Task: estimate the ωB97X-D3(BJ) result for the gas-phase reaction Hf(N(CH3)2)3Cp + Si(OH)(NH2)3 → Hf(OSi(NH2)3)(N(CH3)2)3 + CpH (second reactant: a molecular model of a silanol on nitride; surface modeled: silicon nitride).
Answer: new H–C bond length in the second product 1.11 angstrom and BO_Mayer(H–C) of the new bond in product 2 0.92